First-principles data

HSE06 ΔSCF run on Si(110)–SiO2 interface, added F atom (bonded to 1 Si at 1.60 Å; 0.5 Å into the amorphous SiO2 from the interface) at a Si dangling bond (backed by three Si, a centre of the Pb family) with added F (charge 0; 0.1 Å into the Si from the interface) in a stack (remark: atoms' shifts narrowly missed their lab check; one small model of the interface) finished: Si-VBM-referenced F 1s binding energy Eb with single-line calibration to experiment = 684.48 eV
HSE06 ΔSCF on r2SCAN+rVV10 geometries run on β-phase Ga2O3 (010) facet with a hydroxyl layer of 5.8 terminally bound and 5.8 bridge-bonded OH per nm², F atom (in F6Mo; bonded to Mo, and to Ga of the surface; accepting an H bond from O; one of 2 alike) of reacted MoF6 (split into F5MoO (with O from the slab, on Ga) and F (on Ga)), coverage 0.73 per nm² (remark: its lab check passed, but had no case like this; other products may be lower) finished: BE(F 1s) relative to E_vac of the surface prior to adsorption (single-line experimental calibration) = 689.69 eV
PBEsol ΔSCF on r2SCAN+rVV10 geometries run on bare monoclinic HfO2(-111), F atom (bonded to Cl, and to Hf of the surface; F-Cl 1.85 Å, F-surface Hf 2.29 Å) of intact adsorbed ClF3, coverage 0.76 per nm² (remark: its lab check passed, but had no case like this; at best metastable, as a reacted form is lower; less sure, as electrons probably drifted into a level that the hole pulls down) finished: BE(F 1s) relative to E_vac of the surface prior to adsorption (single-line experimental calibration) = 690.34 eV
HSE06 ΔSCF on r2SCAN+rVV10 geometries run on hydroxyl-covered monoclinic ZrO2(-111) with a bridging OH density of 4.5 × 10¹⁴ cm⁻², F atom (bonded to B) of intact adsorbed BF3, coverage 0.75 per nm² (remark: its lab check passed, but had no case like this; a bond of the surface opens) finished: BE(F 1s) relative to E_vac of the surface prior to adsorption (single-line experimental calibration) = 691.29 eV
PBEsol ΔSCF on r2SCAN+rVV10 geometries run on amorphous SiO2 with 4.1 F per nm², surface F atom (bonded to Si, and to Zr of the adsorbate; 0.5 Å below the adsorbate-free surface's top heavy atom) beside intact adsorbed ZrCl4, coverage 0.69 per nm² (remark: its lab check passed, but had no case like this; one small patch, and a learned potential made the glass; the surface is metastable, as it has a lower form) finished: BE(F 1s) relative to E_vac of the surface prior to adsorption (single-line experimental calibration) = 693.68 eV
r2SCAN ΔSCF on r2SCAN+rVV10 geometries run on Si(111) slab with every first-layer Si terminated by a single CH3, F atom (in CF2; bonded to C; one of 2 alike) of reacted CF2 (turned into C2H3F2 (with CH3 from the slab, on Si)), coverage 0.87 per nm² (remark: other products may be lower) finished: BE(F 1s) relative to E_vac of the surface prior to adsorption (single-line experimental calibration) = 690.51 eV
HSE06 ΔSCF on r2SCAN+rVV10 geometries run on bare hexagonal La2O3(0001), F atom (in F4S; bonded to S; F-S 1.63 Å) of reacted SF6 (split into F4S (on La) and 2 × F (on La)), coverage 0.83 per nm² (remark: its lab check passed, but had no case like this; other products may be lower; a little less sure, as it converged slowly) finished: BE(F 1s) relative to E_vac of the surface prior to adsorption (single-line experimental calibration) = 691.75 eV
HSE06 ΔSCF on r2SCAN+rVV10 geometries run on pristine InP(110), F atom (bonded to Mo; one of 6 alike) of intact adsorbed MoF6, coverage 0.68 per nm² (remark: its lab check passed, but had no case like this; less sure, as electrons probably drifted into a level that the hole pulls down) finished: BE(F 1s) relative to E_vac of the surface prior to adsorption (single-line experimental calibration) = 689.36 eV
r2SCAN ΔSCF on r2SCAN+rVV10 geometries run on AlN(0001) with 75% F coverage relative to the top-layer Al sites, F atom (bonded to Al of the surface) of reacted CF2 (split into C (on Al and N) and 2 × F (on Al)), coverage 1.00 per nm² (remark: its lab check passed, but had no case like this; the slab has an unscreened polarization field; the slab's own field lowers the top's lines by roughly 0.55 eV against the substrate's; other products may be lower) finished: BE(F 1s) relative to E_vac of the surface prior to adsorption (single-line experimental calibration) = 690.62 eV
PBEsol ΔSCF on r2SCAN+rVV10 geometries run on bare (101) surface of anatase TiO2, F atom (bonded to N; one of 3 alike) of intact adsorbed NF3, coverage 0.86 per nm² (remark: its lab check passed, but had no case like this; at best metastable, as a reacted form is lower; less sure, as electrons probably drifted into a level that the hole pulls down) finished: BE(F 1s) relative to E_vac of the surface prior to adsorption (single-line experimental calibration) = 693.84 eV
r2SCAN ΔSCF on r2SCAN+rVV10 geometries run on β-Si3N4 (0001) covered by 6.0 F and 6.0 NH per square nanometre, surface F atom (bonded to Si, and to Al of the adsorbate; 0.1 Å above the adsorbate-free surface's top heavy atom) beside reacted AlEt3 (split into C4H10AlF (with F from the slab, on F) and C2H5 (on Si)), coverage 0.67 per nm² (remark: its lab check passed, but had no case like this; other products may be lower) finished: BE(F 1s) relative to E_vac of the surface prior to adsorption (single-line experimental calibration) = 692.86 eV
HSE06 ΔSCF on r2SCAN+rVV10 geometries run on pristine MgO(100), F atom (bonded to 2 Mg of the surface) of reacted XeF2 (split into Xe (with no bond to the surface) and 2 × F (on Mg)), coverage 0.71 per nm² (remark: its lab check passed, but had no case like this; other products may be lower) finished: BE(F 1s) relative to E_vac of the surface prior to adsorption (single-line experimental calibration) = 687.56 eV
RPBE ΔSCF on r2SCAN+rVV10 geometries run on bare Co(0001), F atom (in F5W; bonded to W, and to Co of the surface; F-W 2.01 Å, F-surface Co 2.09 Å; one of 2 alike) of the adsorbed product of the step WF6 → WF5* + F*, coverage 1.19 per nm² (remark: its lab check passed, but had no case like this; the product may have lower forms) finished: F 1s core-level binding energy (CLBE, Fermi-level reference, aligned to one measured peak) = 683.85 eV
HSE06 ΔSCF run on amorphous HfO2 on amorphous InGaZn4O7, added F atom (bonded to 3 Hf at 2.17 to 2.37 Å; 1.8 Å into the amorphous HfO2 from the interface) at an O vacancy with added F (charge +1; 1.8 Å into the amorphous HfO2 from the interface) in a stack (remark: atoms' shifts narrowly missed their lab check; one small model of the interface) finished: core-level F 1s binding energy (on a scale that puts the mean O 1s line of the amorphous HfO2 at 531 eV, calibrated to one measured line of each element) = 686.88 eV